| Crystal | Space group | System | Theory | Remark | Result |
|---|---|---|---|---|---|
| Na2SiMoO6 | R-3, no. 148 | - | PET-OMAD-S (machine-learned potential) | - | K0 183 GPa |
| Cu2InScO4 | P-31m, no. 162 | - | PBEsol | - | direction-averaged hole mass mh (harmonic mean) 2.515 m₀ |
| zircon-type scandium(III) phosphate | I41/amd, no. 141 | biaxially strained by -1% in the (001) plane | LDA | doubtful | CBM effective mass 1.68 m₀ |
| ZnCdPb4O6 | Cm | - | RPBE | - | theoretical bandgap energy 1.55 eV |
| copper monobromide (CuBr) | - | freestanding sheet | rSCAN | - | theoretical smallest direct gap 2.012 eV |
| LiNbTeO6 | R3, no. 146 | - | PET-OMat-S (machine-learned potential) | without LO-TO splitting | highest phonon wavenumber at q = 0 (without LO–TO splitting) 842 cm^-1 |
| IrRhCu6 | P-6m2, no. 187 | under an applied pressure of 4 GPa | PBEsol | - | theoretical bandgap energy 0.00 eV |
| ScVMnCo | P4mm, no. 99 | - | PET-OMat-S (machine-learned potential) | - | formation enthalpy -0.17 eV atom⁻¹ |
| CaSrZr2O6 | Amm2, no. 38 | - | HSE06@PBE | - | theoretical smallest direct gap 5.849 eV |
| ZrSi2 | I4/mmm | - | r2SCAN+rVV10 | doubtful: it includes the strain energy of another functional's geometry | relative energy vs. the Cmcm polymorph 315.0 meV atom⁻¹ |
| FeIr | R-3m | +3% biaxial strain in the (0001) plane | PBEsol | - | mean atomic volume 13.4 Å³ per atom |
| ordered Ge2.5Si0.5N4 | Pm, no. 6 | uniaxial [010] strain of +1%, laterally clamped | HSE06@PBE | - | theoretical smallest direct gap 3.922 eV |